Computed values

Compound, Case, Method, Remark, C_Q(⁷¹Ga) [MHz], η (EFG)
amorphous ternary oxide containing indium and gallium in a mole ratio of 1 to 5, "Ga atom (neighbours O at 1.85, 1.86, 1.90 and 2.21 Å; H at 1.67 Å; nearest metal Ga at 2.94 Å; 1.67 Å from the defect) at an O vacancy holding two H (charge 0; as two H on metals; the missing O was bonded to 3 Ga; nearest metals Ga at 1.9 Å, Ga at 1.9 Å, Ga at 2.1 Å, Ga at 3.1 Å and Ga at 3.6 Å)", LAK on r²SCAN geometries, such values missed their lab check; a learned potential made the glass, 14.9, 0.79